[TM] BaLa2Pt (space group R-3m): formation energy = -0.41 eV/atom
[GGA-PBEsol] Mo5Ni6Al (space group Immm), on the lattice of Fe5Ni6Al: mean distance to the nearest neighbour = 2.441 Å, mean distance from the Mo site to its 12 nearest neighbours = 2.494 Å